{"formula": "K2MgZrSeS3", "sg": "Pm", "xc": "DFT (PBEsol)", "B_0 [GPa]": 47}
{"formula": "RaBe2P2", "sg": "I4/mmm", "xc": "DFT (PBEsol)", "B_0 [GPa]": 71}
{"formula": "V4In2CN", "sg": "P-3m1", "xc": "DFT (PBEsol)", "B_0 [GPa]": 170}
{"formula": "Ga4Al2PBi4Sb", "sg": "P1", "xc": "PET-OMat-S (machine-learned potential)", "B_0 [GPa]": 41}
{"formula": "PbAl2O4", "sg": "Ama2", "xc": "DFT (PBEsol)", "B_0 [GPa]": 71}
{"formula": "Si2S3O", "sg": "C2", "xc": "HSE06 hybrid DFT", "B_0 [GPa]": 31}
{"formula": "MgIrGe", "sg": "P4/nmm", "xc": "MACE-MPA-0 (machine-learned potential)", "B_0 [GPa]": 113}
{"formula": "Ca3Sn", "sg": "P63/mmc", "xc": "PET-MAD-S 1.6 (machine-learned potential)", "B_0 [GPa]": 30}